First-principles data

compound & functional & reaction barrier measured from the adsorbed reactant [eV] \\
\hline
*CH$_{3}$CH → *CH$_{2}$CH + *H over Mo(111) & RPBE//rev-vdW-DF2 & 0.36 \\